PBE0-D3(BJ)//ωB97X-D3(BJ) gives gaseous ZnCl(StBu) (name: (tert-butanethiolato)chlorozinc) (remark: not checked against measurements) an ionisation energy (vertical) of 8.84 eV, an IP_ad of 8.68 eV, an AEA of 0.86 eV and a vertical electron detachment energy of the anion of 1.94 eV. r2SCAN+rVV10 with HSE06 band edges predicts that C_i in aluminum antimonide (No. 216) (μ_i = μ_i(pure element) for every species) (remark: a lower state may be missing; not checked against measurements) has a midgap formation energy of 4.08 eV and a favoured charge state with the Fermi energy at the middle of the band gap of 0.00 e. DFT (r2SCAN) gives an In atom (neighbours O at 2.11, 2.11, 2.20, 2.21, 2.27 and 2.38 Å; nearest metal In at 3.30 Å; 2.59 Å from the defect) at interstitial H (charge +1; as a hydroxyl; nearest metals In at 2.3 Å, In at 2.6 Å, Zn at 2.6 Å, In at 2.6 Å and In at 2.8 Å) in amorphous In-Ga-Zn-O (In:Ga:Zn = 4:1:1) (remark: not checked against measurements; a learned potential made the glass; without the cell's charged background, about 0.2 eV higher per unit of positive charge; with the core hole its sign may differ) an initial-state contribution to the In 1s binding energy shift from the average over In atoms in the defect-free film of -0.17 eV and an In 1s BE shift (initial state only, same atom, defective minus pristine) of 0.40 eV. ωB97M-V//ωB97X-D3(BJ) predicts that the gas-phase ion-pair formation e⁻ + Hf(NH2)(NMe2)2 → Hf(NH2)(NMe2)⁺ + NMe2⁻ + e⁻ (remark: not checked against measurements) has a 0 K thermochemical limit for the reaction of 9.34 eV.